Calculated properties

## ZrSiC2 (space group P3m1), +3% uniaxial strain along [1-100]
HSE06@PBE results
calculated minimum direct energy gap: 1.439 eV

## SnPb2S3 (space group Immm)
PBE results
remark: doubtful: the gap is so narrow that the bands may be crossed or inverted
calculated minimum direct energy gap: 0.097 eV

## HfZr3O8 (space group P4/mmm), at 5 GPa
PBEsol results
calculated minimum direct energy gap: 3.405 eV

## B3Al2P5 (space group R3m)
r2SCAN+rVV10 results
calculated minimum direct energy gap: 1.632 eV

## ilmenite-type manganese metagermanate (space group No. 148), -2.4% [0001] uniaxial strain
revTPSS results
calculated minimum direct energy gap: 0.878 eV

## Al₂ScLuO₆ (space group No. 123), lattice parameters set to LuYAl₂O₆ values
r2SCAN+rVV10 results
calculated minimum direct energy gap: 2.853 eV

## BaSrHf2O6 (space group Fm-3m), at 7.5 GPa
PBEsol results
calculated minimum direct energy gap: 3.610 eV

## scandium tantalate (space group No. 119)
GW (G₀W₀@PBE) results
calculated minimum direct energy gap: 4.424 eV